{"formula": "ZrTi", "sg": "P-6m2", "case": "1 + 1 superlattice", "xc": "PBE", "density of states within about 0.4 eV of the Fermi energy [states/eV per atom]": 1.276}
{"formula": "ZrWSn2S8", "sg": "C2/m", "xc": "PBEsol", "density of states within about 0.4 eV of the Fermi energy [states/eV per atom]": 0.383}
{"formula": "W3Re", "sg": "P2/m", "xc": "r2SCAN", "density of states within about 0.4 eV of the Fermi energy [states/eV per atom]": 0.627}
{"formula": "CrFeN2", "sg": "P3m1", "xc": "LDA", "density of states within about 0.4 eV of the Fermi energy [states/eV per atom]": 0.839, "spin polarisation near the Fermi level [%]": 3.41, "maximum spin magnetic moment on a single atom [μ_B]": 1.175}